Calculations on Y3MgC4 (Immm) with r2SCAN yield a density of electronic states at ε<sub>F</sub> of 0.29 per eV per atom.

Calculations on La<sub>6</sub>P<sub>3</sub>SeS<sub>2</sub> (C2/m) with r2SCAN+rVV10 yield a stiffness matrix element C<sub>44</sub> of 79.8 GPa, a stiffness matrix element C<sub>55</sub> of 37.7 GPa, a stiffness matrix element C<sub>66</sub> of 33.4 GPa, a stiffness matrix element C<sub>15</sub> of 22.3 GPa, a stiffness matrix element C<sub>25</sub> of -11.3 GPa and a stiffness matrix element C<sub>35</sub> of -8.2 GPa.

With HSE06, we obtain for cadmium pyrovanadate (Cd<sub>2</sub>V<sub>2</sub>O<sub>7</sub>) (P-1) a theoretical E<sub>gap</sub> of 4.17 eV.

With r2SCAN, we obtain for Mg<sub>14</sub>MnZn (P-6m2) a density of electronic states at ε<sub>F</sub> of 0.40 per eV per atom.

Calculations on gold(I) sulfide (Au<sub>2</sub>S) (P4/nmm) with r2SCAN+rVV10 yield a wavelength of the reflectance dip of 510 nm and a reflectivity at the bottom of the spectral dip of 31 %.

With r2SCAN+rVV10, we obtain for La<sub>6</sub>GeSb<sub>2</sub>Te<sub>3</sub> (C2/m) a maximum ρλ over the transport axes of 31.0 ×10⁻¹⁶ Ω m².

Calculations on CdCrF6 (R-3) with r2SCAN+U yield a Bader volume averaged over Cd sites of 14.3 Å3, a Bader volume averaged over Cr sites of 6.3 Å3 and a Bader volume averaged over F sites of 14.3 Å3.

With r2SCAN, we obtain for Sr2GdCu2GaO7 (Ima2) an incompressibility of 127 GPa.